Y solute atom at the [0001]-tilt Σ7 (21-30) symmetric GB in hexagonal close-packed Ru, solute concentration at the boundary of 1 atom/0.61 nm² by r2SCAN meta-GGA (remark: not checked against measurements; the host has moments that may be an artifact) → surface segregation energy from a substitutional site in bulk Ru, solute at its most stable site on either fracture surface (negative if bound) -4.14 eV